DFT results

DD-RSH-CAM run on GaAl3P4 (P-43m), Gd on Al's site, an ordered alloy finished: shortest Gd–P bond length, q = 0 = 2.66 angstrom, gadolinium displacement from the lattice site in the 0 charge state = 0.03 angstrom